DFT results

formula & space group & system & functional & remark & result \\
\hline
cubic CsPbF$_3$ & Pm$\bar{3}$m & holes & r2SCAN with spin–orbit coupling & - & thermopower S with 1e+18 carriers/cm³ at 900 K 506 μV K⁻¹; thermopower S with 1e+19 carriers/cm³ at 900 K 310 μV K⁻¹; thermopower S with 1e+20 carriers/cm³ at 900 K 137 μV K⁻¹ \\
α-RhBi$_2$ & - & holes & r2SCAN with spin–orbit coupling & The undoped crystal's own electrons and holes change the coefficient by 10 μV/K or more up to 10²⁰ per cm³ at 300 K, up to 10²¹ at 600 K and up to 10²¹ at 900 K, and the second set's often at heavier doping and lower temperature too. Those values, of which some even have their sign reversed, hang on the overlap, and on giving electrons and holes the same relaxation time. HSE06 gives these bands no gap & thermopower S with 1e+18 carriers/cm³ at 900 K -13 μV K⁻¹; thermopower S with 1e+19 carriers/cm³ at 900 K -12 μV K⁻¹; thermopower S with 1e+20 carriers/cm³ at 900 K 0 μV K⁻¹; thermopower S with 1e+21 carriers/cm³ at 900 K 68 μV K⁻¹ \\